{"compound": "gas-phase reaction TiCp2Br2 → TiCp2Br + Br", "method": "a collision-limit estimate on r2SCAN-D4//PBE0-D3(BJ)", "remark": "not checked against measurements", "log10 of the upper-bound first-order rate constant (s⁻¹) in the high-pressure limit at 200 °C": -11.2, "log10 of the upper-bound first-order rate constant (s⁻¹) in the high-pressure limit at 300 °C": -6.2, "log10 of the upper-bound first-order rate constant (s⁻¹) in the high-pressure limit at 400 °C": -2.7}
{"compound": "reaction Ru(C2H5)Cp(CO)2* → RuCp(CO)2* + C2H5* on Ru(0001) precovered with 10.1 O per nm²", "system": "surface cell area 1.59 nm²", "method": "harmonic transition-state theory on optB88-vdW//rev-vdW-DF2", "remark": "the same calculation in rev-vdW-DF2 missed its lab check on clean surfaces' barriers; may be too fast, as any rise to the separated fragments isn't counted", "log10(k_1/s⁻¹), forward step, T = 200 °C": 7.4, "log10(k_1/s⁻¹), forward step, T = 300 °C": 8.6, "log10(k_1/s⁻¹), forward step, T = 400 °C": 9.4}